Formula; Space group; System; Theory; Remark; Result
La2Cu3AuAs4; P-4m2; neutral La vacancy, 40-atom cell, from the pure elements; HSE06; doubtful: it includes the strain energy of another functional's geometry; formation energy 3.65 eV
dittmarite-type KH₂CoPO₅; -; neutral antisite P on the Co sublattice, 40-atom host supercell; r2SCAN+rVV10; -; "net spin moment of the cell 8 μB; largest spin moment on one atom 2.439 μB"